Calculations on LiZrIrSi in F-43m with MACE-MPA-0 (machine-learned potential) yield a lowest optical phonon at the zone centre (negative if imaginary) of 144.7 cm⁻¹.
With PET-OMat-S (machine-learned potential), we obtain for Ru4Cu in Immm a lowest optical phonon at the zone centre (negative if imaginary) of 108.2 cm⁻¹.